Task: estimate the PET-MAD-S 1.6 (machine-learned potential) result for a neutral Ta vacancy in TaNb5C3 (space group R3) (36-atom cell, from the pure elements).
Answer: defect formation energy 4.52 eV

Q: What does HSE06 give for a neutral V_Pb center (site 2 of 4) in ordered Pb₂CdSe₁.₅Te₁.₅ (space group Cm) (36-atom host supercell, chemical potentials taken from the elemental phases) (remark: doubtful: it includes the strain energy of another functional's geometry)?
A: The defect formation energy is 1.79 eV.

Q: What does PBEsol give for a neutral Moᵢ center in Ta₂Mo₄C₃ (space group C2/m) (27-atom host supercell, chemical potentials taken from the elemental phases)?
A: The defect formation energy is 7.74 eV.

Q: What does PBEsol give for a neutral V_Li center (site 2 of 2) in Li₂AgMnCl₆ (space group P1) (30-atom host supercell, chemical potentials taken from the elemental phases)?
A: The defect formation energy is 3.09 eV.

Q: What does PBEsol give for a neutral Cd_Zn center in ordered Zn₀.₂₅Cd₀.₇₅Se (space group P4̄3m) (32-atom host supercell, chemical potentials taken from the elemental phases)?
A: The defect formation energy is 0.19 eV.

Task: estimate the r2SCAN+SOC result for a neutral V_Te center (site 4 of 5) in ordered Cd₀.₂Hg₀.₆Zn₀.₂Te (space group Cm) (30-atom host supercell, chemical potentials taken from the elemental phases) (remark: doubtful: it includes the strain energy of another functional's geometry).
Answer: defect formation energy 2.77 eV

Q: What does PBEsol give for a neutral V_As center (site 2 of 2) in Sn₄As₃S (space group Cmmm) (32-atom host supercell, chemical potentials taken from the elemental phases)?
A: The defect formation energy is 0.73 eV.

Q: What does PBEsol give for a neutral Ti vacancy (site 2 of 3) in Ti4Mo3Al9 (space group P4/mmm) (32-atom cell, from the pure elements)?
A: The defect formation energy is 1.98 eV.

Q: What does r²SCAN give for a neutral Sc vacancy in Sc2GeTe (space group R-3m) (28-atom cell, from the pure elements)?
A: The defect formation energy is 4.40 eV.

Q: What does rVV10 give for a neutral Se_S center (site 1 of 4) in Hf₂PtS₄Se₂ (space group P3m1) (36-atom host supercell, chemical potentials taken from the elemental phases)?
A: The defect formation energy is 0.65 eV.

Task: estimate the r²SCAN result for a neutral In-on-Pd antisite (site 4 of 5) in Pd14InSb (space group P4/mmm) (32-atom cell, from the pure elements).
Answer: defect formation energy -2.01 eV

Task: estimate the r2SCAN+D3(BJ) result for a neutral In interstitial in InAs (space group P42/mnm) (32-atom cell, In-rich) (remark: doubtful).
Answer: defect formation energy 1.56 eV

Task: estimate the PET-MAD-S 1.6 (machine-learned potential) result for a neutral Zn-on-Y antisite in Y2AuZn7 (space group P-4m2) (30-atom cell, from the pure elements) (remark: doubtful: it relaxed to a cell whose proportions differ from the given one's by over 8%).
Answer: defect formation energy 3.27 eV

Task: estimate the PBEsol result for a neutral v_Li center in Li₂VF₆ (space group P4₂/mnm) (36-atom host supercell, chemical potentials taken from the elemental phases).
Answer: defect formation energy 3.80 eV

Q: What does PET-OMat-S (machine-learned potential) give for a neutral V_La center (site 1 of 2) in La₂YLuO₆ (space group R3) (30-atom host supercell, chemical potentials taken from the elemental phases)?
A: The defect formation energy is 11.92 eV.

Q: What does PET-MAD-S 1.6 (machine-learned potential) give for a neutral V_Hf center (site 2 of 3) in Hf₃Se₂Te₄ (space group P3m1) (36-atom host supercell, chemical potentials taken from the elemental phases) (remark: doubtful: it includes the strain energy of another functional's geometry)?
A: The defect formation energy is 5.09 eV.

Task: estimate the rVV10 result for a neutral In vacancy in InGa3Se2S2 (space group P-3m1) (48-atom cell, from the pure elements).
Answer: defect formation energy 2.33 eV

Q: What does HSE06 give for a neutral Al_Rh center in TaRh₂Al (space group I4/mmm) (32-atom host supercell, chemical potentials taken from the elemental phases) (remark: doubtful: it includes the strain energy of another functional's geometry)?
A: The defect formation energy is 2.46 eV.

Q: What does LAK give for a neutral Zr vacancy (8-fold site) in Zr10Ga3Sb3 (space group P-62m) (32-atom cell, from the pure elements) (remark: doubtful: it includes the strain energy of another functional's geometry)?
A: The defect formation energy is 1.73 eV.

Task: estimate the PBEsol result for a neutral Pt_Pd center in VCoPtPd (space group I4̄m2) (32-atom host supercell, chemical potentials taken from the elemental phases) (remark: doubtful).
Answer: defect formation energy -0.40 eV

Q: What does PBEsol give for a neutral Cu-on-Ge antisite (site 1 of 3) in La2Cu3GaGe4 (space group P-4m2) (30-atom cell, from the pure elements)?
A: The defect formation energy is 0.72 eV.

Q: What does PBEsol give for a neutral V_As center (site 2 of 2) in ordered NbAs₀.₅P₀.₅ (space group C2) (36-atom host supercell, chemical potentials taken from the elemental phases) (remark: doubtful)?
A: The defect formation energy is 3.80 eV.

Task: estimate the MACE-MPA-0 (machine-learned potential) result for a neutral O vacancy (site 5 of 5) in TaNbO5 (space group Cc) (28-atom cell, from the pure elements).
Answer: defect formation energy 4.06 eV

Task: estimate the PET-OMat-S (machine-learned potential) result for a neutral V_P center (4-fold site) in Ca₂MgPt₇P₃ (space group I4̄m2) (26-atom host supercell, chemical potentials taken from the elemental phases).
Answer: defect formation energy 2.85 eV